First-principles data

compound	space group	system	method	remark	result
HfPtSe2Te2	-	neutral Hf vacancy in a sheet, 36-atom cell	HSE03	-	computed widest gap in the density of states around EF 0.467 eV; computed E_gap (HOMO-LUMO) 0.000 eV
Ga4 Ge1 Se7	Pc, No. 7	-	r2SCAN	-	computed widest gap in the density of states around EF 2.046 eV; computed E_gap (HOMO-LUMO) 2.046 eV
La3 S8 Y5	R-3m, No. 166	neutral S vacancy (next to 2 La and 4 Y), 32-atom simulation cell, with respect to the elemental phases	r2SCAN	-	ΔEf 4.72 eV
Al4 Ca2 Pd3 Pt3	Cmmm, No. 65	-	HSE06	-	incompressibility 127 GPa
Al5 As6 Ga2 In1 P2	Cm, No. 8	-	PET-MAD-S 1.6+D3(BJ) (machine-learned potential)	-	GH 39.57 GPa; aggregate Young's modulus Y (VRH) 100.1 GPa; highest Γ-point phonon frequency of the simulation cell 439.4 cm-1; energy relative to the composition-weighted average of In3GaPAs3 and Al3GaPAs3 in their P3m1 forms 2.662 meV per atom; Hill-averaged Poisson ratio 0.265; empirically estimated Vickers hardness 5.975 GPa
Ni8CuAu2	C2/m	-	PBEsol	-	computed electronic band gap 0.00 eV
Ca5 Pd4 Rh1	P4/mmm, No. 123	-	SevenNet-l3i5 (machine-learned potential)	-	lowest optical phonon frequency at Γ (imaginary shown as negative) 37.67 cm-1
FeBi2F8	C2/m	neutral F vacancy (2-fold site), 33-atom cell	PBEsol	doubtful: the moment doesn't fit the electron count, so bands are partly filled on this k-mesh	net spin magnetic moment per cell 11.63 μ_B; maximum local spin moment 3.529 μ_B
Fe3Co3Pt2	Fmmm	-	EAM (force field)	-	volume per atom 11.9 Å^3/atom
As1 Co2 Mg1 P1	Fmm2, No. 42	-	HSE06	-	volume per atom 13.3 Å^3/atom
ordered Cd0.2Hg0.8Te	I-4, No. 82	neutral Cd on the Te site (next to 4 Hg), 30-atom simulation cell, with respect to the elemental phases	HSE06	doubtful: it includes the strain energy of another functional's geometry	ΔEf 2.63 eV
N1 Pt1 Sb1 Sr2	P4/mmm, No. 123	Ca dopant on a Sr site, substituted fraction x = 1/12	r2SCAN	-	substitutional energy 0.17 eV
Cs2ThH2S4	P-1	(110) surface, 9.8 Å film	optPBE-vdW	doubtful: it includes the strain energy of another functional's geometry	surface energy per unit area 0.44 J/m^2
As1 Fe3	Pm-3n, No. 223	Al dopant on an As site, substituted fraction x = 1/8	SCAN+rVV10	doubtful	net spin magnetic moment per cell 61.11 μ_B
Ag5 Se1 Te2	C2/c, No. 15	-	WC	-	computed electronic band gap 0.00 eV
Ag1 La1 Y1 Zn1	P4mm, No. 99	(1 1 0) facet, 10.2 Å thick film	r2SCAN	-	WF 3.19 eV